Calculated properties

Q: What does MS-B86bl give for a neutral S-on-Se antisite defect in Y2SSe2 (space group Immm) (supercell size: 35 atoms, reference: pure elements) (remark: doubtful: it includes the strain energy of another functional's geometry)?
A: The defect formation energy is -0.36 eV.

Task: estimate the r²SCAN result for a substitutional Zn impurity at the Si site (site 1 of 3) in Co3Ni2Si10 (space group I4/mmm) (x_Zn = 5%).
Answer: DOS near E_F (about ±0.4 eV) 0.260 states/eV per atom

Task: estimate the r2SCAN+rVV10 result for a substitutional Cr impurity at the Nb site (site 2 of 2) in ordered NbMoS1.5Se2.5 (space group P3m1) (substitution level 1/6).
Answer: DOS near E_F (about ±0.4 eV) 0.315 states/eV per atom, spin polarisation near the Fermi level -23.70 %, total spin magnetic moment of the cell 2.007 μ_B and largest atomic spin magnetic moment 2.426 μ_B

Q: What does HSE give for the wolframite InNbO4 (001) surface (t_film = 7.7 Å)?
A: The calculated E_g is 4.19 eV.